Computed values

| Crystal | Space group | System | Functional | Remark | Result |
|---|---|---|---|---|---|
| rhombohedral Co₂PtCu₄ | R3m | -2.4% isotropic strain within the (0001) plane | EAM (force field) | - | elastic strain energy 13.51 meV atom⁻¹; average in-plane normal stress (+ tensile, − compressive) -8.021 GPa |
| CdSnO3 | R32 | +3% biaxial strain in the (0001) plane, other dimensions held | DFT-PBEsol | doubtful | elastic strain energy 26.14 meV atom⁻¹ |
| Ge₂AsP | - | sheet, both in-plane lattice constants changed by +4.5% | SevenNet-0 (machine-learned potential) | - | elastic strain energy 19.31 meV atom⁻¹; average in-plane stress σ_2D (+ tensile, − compressive) 1.910 N/m |
| zinc-blende GaN | - | +3% isotropic strain within the (110) plane | PET-OMAD-S (machine-learned potential) | - | elastic strain energy 23.36 meV atom⁻¹; average in-plane normal stress (+ tensile, − compressive) 10.60 GPa |
| FePt2Ni5 | P4/mmm | +1.5% biaxial strain in the (001) plane, other dimensions held | PET-OMat-S (machine-learned potential) | - | elastic strain energy 6.122 meV atom⁻¹; average in-plane normal stress (+ tensile, − compressive) 5.417 GPa |
| rhombohedral Al₂O₃ | R3m | +1.5% isotropic strain within the (0001) plane | DFT-PBEsol | - | elastic strain energy 6.734 meV atom⁻¹; average in-plane normal stress (+ tensile, − compressive) 7.647 GPa |
| rhombohedral Zr₅C₂N₃ | R-3m | +2.4% equibiaxial strain in (0001), other strain components zero | SevenNet-l3i5 (machine-learned potential) | - | elastic strain energy 23.76 meV atom⁻¹; average in-plane normal stress (+ tensile, − compressive) 11.90 GPa |
| tetragonal BaCaTi₂O₆ | P4/mmm | strained +2.25% in shear between [110] and [001] | CHGNet 0.3.0 (machine-learned potential) | - | elastic strain energy 1.176 meV atom⁻¹; shear stress 1.551 GPa |
| cubic Mg₄SnSiO₈ | F-43m | +3% equibiaxial strain in (001), other strain components zero | DFT-PBE | - | elastic strain energy 17.53 meV atom⁻¹; average in-plane normal stress (+ tensile, − compressive) 8.421 GPa |
| orthorhombic In₂Al₂PBi₃ | Pmm2 | +2.4% equibiaxial strain in (010), other strain components zero | MACE-MPA-0 (machine-learned potential) | - | elastic strain energy 10.10 meV atom⁻¹; average in-plane normal stress (+ tensile, − compressive) 1.948 GPa |
| GaAlBi2 | P3m1 | +1% biaxial strain in the (0001) plane | DFT-PBEsol | - | elastic strain energy 1.746 meV atom⁻¹; average in-plane normal stress (+ tensile, − compressive) 0.893 GPa |
| rhombohedral GaAl₃O₆ | R3 | [0001] axis strained by -3%, remaining dimensions unchanged | MACE-MPA-0 (machine-learned potential) | - | elastic strain energy 10.36 meV atom⁻¹; uniaxial stress (tension positive) -12.34 GPa |
| orthorhombic TiSiO₄ | Cmmm | ε_[001] = +3%, uniaxial | DFT-PBEsol | - | elastic strain energy 10.54 meV atom⁻¹; uniaxial stress (tension positive) 12.38 GPa |
| tetragonal PbHfO₃ | P4mm | [001] axis strained by +1.6%, remaining dimensions unchanged | DFT-PBEsol | - | elastic strain energy 2.262 meV atom⁻¹; uniaxial stress (tension positive) 3.047 GPa |
| monoclinic WMo₃N₄ | C2/m | ε_[010] = -1.5%, uniaxial | PET-OMat-S (machine-learned potential) | - | elastic strain energy 3.401 meV atom⁻¹; uniaxial stress (tension positive) -7.194 GPa |
| tetragonal Mg₂PbSn₂S₅ | I4/mmm | +2% isotropic strain within the (001) plane | PET-OMat-S (machine-learned potential) | - | elastic strain energy 6.948 meV atom⁻¹; average in-plane normal stress (+ tensile, − compressive) 2.289 GPa |
| K2NiF4-type Ca₂SiO₄ | - | +2% isotropic strain within the (110) plane | rigid-ion Morse (force field) | - | elastic strain energy 10.48 meV atom⁻¹; average in-plane normal stress (+ tensile, − compressive) 7.327 GPa |
| monoclinic Pb₈Cd₂S₅Te₅ | Cm | ε_[100] = +1%, uniaxial | DFT-PBE | - | elastic strain energy 0.420 meV atom⁻¹; uniaxial stress (tension positive) 0.471 GPa |
| monoclinic MgCdW₂O₈ | P2 | [001] axis strained by +3.6%, remaining dimensions unchanged | DFT-r2SCAN | - | elastic strain energy 11.68 meV atom⁻¹; uniaxial stress (tension positive) 8.964 GPa |
| monoclinic IrPtNi₆Si₈ | Pm | +2.4% equibiaxial strain in (001), other strain components zero | GFN1-xTB (tight binding) | doubtful: it relaxed to a cell whose proportions differ from the given one's by over 8% | elastic strain energy 11.51 meV atom⁻¹; average in-plane normal stress (+ tensile, − compressive) 4.781 GPa |
| monoclinic MoCrSi₂ | P2₁ | -0.8% isotropic strain within the (001) plane | MACE-MPA-0 (machine-learned potential) | - | elastic strain energy 1.999 meV atom⁻¹; average in-plane normal stress (+ tensile, − compressive) -2.915 GPa |
| orthorhombic W₂MoO₉ | Cmmm | +0.5% isotropic strain within the (001) plane | DFT-PBE | - | elastic strain energy 0.866 meV atom⁻¹; average in-plane normal stress (+ tensile, − compressive) 2.155 GPa |
| WMoS4 | P-6m2 | +2% biaxial strain in the (0001) plane | PET-OMat-S+D3(BJ) (machine-learned potential) | - | elastic strain energy 11.30 meV atom⁻¹; average in-plane normal stress (+ tensile, − compressive) 5.059 GPa |
| tetragonal TiSi₂C₃ | I-4m2 | -2% isotropic strain within the (001) plane | PET-OMat-S (machine-learned potential) | - | elastic strain energy 9.574 meV atom⁻¹; average in-plane normal stress (+ tensile, − compressive) -6.921 GPa |
| rhombohedral TiVO₃ | R-3 | -1% isotropic strain within the (0001) plane | SevenNet-0 (machine-learned potential) | not the ground state | elastic strain energy 1.411 meV atom⁻¹; average in-plane normal stress (+ tensile, − compressive) -2.030 GPa |
| zinc-blende ZnS | - | -1% isotropic strain within the (001) plane | DFT-PBE | - | elastic strain energy 1.117 meV atom⁻¹; average in-plane normal stress (+ tensile, − compressive) -0.909 GPa |
| orthorhombic SrLuCuS₃ | Cmcm | +3% isotropic strain within the (001) plane | DFT-r2SCAN | - | elastic strain energy 15.34 meV atom⁻¹; average in-plane normal stress (+ tensile, − compressive) 3.871 GPa |
| scheelite LaNbO₄ | - | +1% isotropic strain within the (001) plane | DFT-r2SCAN | - | elastic strain energy 2.169 meV atom⁻¹; average in-plane normal stress (+ tensile, − compressive) 2.411 GPa |
| tetragonal K₂TaNbO₆ | P4mm | -1% isotropic strain within the (001) plane | DFT-PBE | - | elastic strain energy 2.936 meV atom⁻¹; average in-plane normal stress (+ tensile, − compressive) -3.400 GPa |
| orthorhombic SnSi₃O₈ | Immm | +3% isotropic strain within the (010) plane | r2SCAN+D3(BJ)-ATM | - | elastic strain energy 31.64 meV atom⁻¹; average in-plane normal stress (+ tensile, − compressive) 18.06 GPa |
| orthorhombic Ti₂W₃ | Fmmm | -1.5% isotropic strain within the (010) plane | EAM (force field) | - | elastic strain energy 9.802 meV atom⁻¹; average in-plane normal stress (+ tensile, − compressive) -6.501 GPa |
| orthorhombic NaLaZr₂O₆ | Imm2 | +2.4% isotropic strain within the (001) plane | SevenNet-0 (machine-learned potential) | - | elastic strain energy 10.75 meV atom⁻¹; average in-plane normal stress (+ tensile, − compressive) 4.996 GPa |